{"formula": "Hf₂SiGeO₈", "sg": "C222", "xc": "DFT (PBEsol)", "volume [Å³ per atom]": 11.8}
{"formula": "AuGeAs₂", "sg": "C2/m", "case": "biaxial ε_∥ = +2%, (100) plane", "xc": "MACE-MPA-0 (machine-learned potential)", "volume [Å³ per atom]": 21.8}